Simulation summary

When the growth of solid Mo5Si3 from vapor-phase reactants (5 MoOCl4 + 13 SiH4 → Mo5Si3 + 5 SiCl4↑ + 5 SiO↑ + 26 H2↑) is calculated with ωB97M-V with measured sublimation enthalpies and rev-vdW-DF2's formation energy of the solid (remark: this method missed its lab check), the ΔH(298 K) of reaction is -19.57 eV. When the reaction Bi (adatom) + Si (top layer) → Bi (top layer) + Si (adatom) (an adatom's exchange into the top layer) on clean Si0.75Ge0.25(001)-(2×1), coherently strained to the Si lattice constant (−1.0%) (A = 2.36 nm² per surface cell) is calculated with r²SCAN+rVV10 (remark: one random arrangement of the alloy), the E_ZPE(TS) − E_ZPE(initial state) is -0.03 eV and the change in zero-point energy on reaction is -0.01 eV.